Simulation summary

Formula; Space group; Case; Functional; Exothermicity of the O₂ uptake reaction [eV per molecule]; Relative mass taken up as O₂ in the first step [%]
AlGaMg₂Li₄; P4̄m2; species: O2; r2SCAN; 11.88; 18.5